DFT results

PET-OMat-S (machine-learned potential) gives CaPbMo₂O₈ (I4̄) a modulus of rigidity (Hill average) of 27.47 GPa, a Hill-averaged Young's modulus of 72.73 GPa, a maximum zone-centre vibrational frequency of the computational cell of 808.4 1/cm, a ΔH_mix relative to CaMoO₄ (I41/a) and PbMoO₄ (I41/a) of 9.223 meV/atom, a Poisson's ratio (Voigt–Reuss–Hill average) of 0.324 and a longitudinal sound velocity vl (polycrystalline) of 4.414 km/s.
DFT-r2SCAN predicts that MgBePb₂As₄ (I4̄) has a modulus of rigidity (Hill average) of 27.21 GPa, a Hill-averaged Young's modulus of 69.78 GPa, an elastic modulus C11 of 74.46 GPa, an elastic modulus C12 of 42.54 GPa, an elastic modulus C13 of 40.88 GPa and an elastic modulus C33 of 84.06 GPa.
SevenNet-l3i5 (machine-learned potential) gives Ba3Cu6Si2Ge (C2/m) a modulus of rigidity (Hill average) of 21.87 GPa, a Hill-averaged Young's modulus of 58.18 GPa, a maximum zone-centre vibrational frequency of the computational cell of 339.5 1/cm, a ΔH_mix relative to BaCu₂Si (R3̄m) and BaCu₂Ge (R3̄m) of -1.727 meV/atom, a Poisson's ratio (Voigt–Reuss–Hill average) of 0.330 and a longitudinal sound velocity vl (polycrystalline) of 3.849 km/s.
PET-OMAD-S (machine-learned potential) predicts that LaIr₂GeSi (I4mm) has a modulus of rigidity (Hill average) of 92.58 GPa, a Hill-averaged Young's modulus of 229.8 GPa, an elastic modulus C11 of 275.7 GPa, an elastic modulus C12 of 117.7 GPa, an elastic modulus C13 of 87.22 GPa and an elastic modulus C33 of 213.1 GPa.